First-principles data

Co3La8 (space group R-3) by r2SCAN (remark: metallic, and in good metals electrons carry most of the heat) => bulk-to-shear modulus ratio 4.12, speed of sound (longitudinal) 2.32 km s⁻¹, transverse acoustic velocity 0.99 km s⁻¹, average sound velocity 1.12 km s⁻¹, Debye temperature θD 107 K, minimum lattice thermal conductivity 0.25 W/(m·K)
Zn2PdTi3 (space group Pmmm) by r2SCAN (remark: metallic, and in good metals electrons carry most of the heat) => bulk-to-shear modulus ratio 2.27, speed of sound (longitudinal) 5.46 km s⁻¹, transverse acoustic velocity 2.88 km s⁻¹, average sound velocity 3.22 km s⁻¹, Debye temperature θD 385 K, minimum lattice thermal conductivity 1.0 W/(m·K)
Cr3Mo2V4 (space group P-3m1) by r2SCAN (remark: metallic, and in good metals electrons carry most of the heat) => bulk-to-shear modulus ratio 1.73, speed of sound (longitudinal) 5.74 km s⁻¹, transverse acoustic velocity 3.28 km s⁻¹, average sound velocity 3.64 km s⁻¹, Debye temperature θD 456 K, minimum lattice thermal conductivity 1.2 W/(m·K)
Al3RhY2LaSi2 (space group Amm2) by r2SCAN (remark: metallic, and in good metals electrons carry most of the heat) => bulk-to-shear modulus ratio 1.46, speed of sound (longitudinal) 5.99 km s⁻¹, transverse acoustic velocity 3.58 km s⁻¹, average sound velocity 3.96 km s⁻¹, Debye temperature θD 433 K, minimum lattice thermal conductivity 0.98 W/(m·K)
Sc6C2O3N (space group C2/m) by r2SCAN (remark: metallic, and in good metals electrons carry most of the heat) => bulk-to-shear modulus ratio 1.34, speed of sound (longitudinal) 9.32 km s⁻¹, transverse acoustic velocity 5.70 km s⁻¹, average sound velocity 6.29 km s⁻¹, Debye temperature θD 826 K, minimum lattice thermal conductivity 2.2 W/(m·K)
MgV2O6 (magnesium metavanadate) (space group C2/m) by r2SCAN => bulk-to-shear modulus ratio 1.65, speed of sound (longitudinal) 4.79 km s⁻¹, transverse acoustic velocity 2.77 km s⁻¹, average sound velocity 3.08 km s⁻¹, Debye temperature θD 390 K, minimum lattice thermal conductivity 1.0 W/(m·K)
La4AsPTe2 (space group P2/m) by r2SCAN+rVV10 (remark: metallic, and in good metals electrons carry most of the heat) => bulk-to-shear modulus ratio 1.80, speed of sound (longitudinal) 4.37 km s⁻¹, transverse acoustic velocity 2.47 km s⁻¹, average sound velocity 2.75 km s⁻¹, Debye temperature θD 260 K, minimum lattice thermal conductivity 0.52 W/(m·K)
CuFeZr6 (space group I4/mmm) by r2SCAN (remark: metallic, and in good metals electrons carry most of the heat) => bulk-to-shear modulus ratio 2.31, speed of sound (longitudinal) 4.91 km s⁻¹, transverse acoustic velocity 2.57 km s⁻¹, average sound velocity 2.88 km s⁻¹, Debye temperature θD 316 K, minimum lattice thermal conductivity 0.76 W/(m·K)